Simulation summary

ZrGe (space group Pnma) / r2SCAN meta-GGA / mass per unit volume 7.23 g/cm3 / formation energy with respect to competing phases -27 meV/atom / atomisation energy per atom 5.66 eV atom⁻¹ / DOS(EF) 0.17 per eV per atom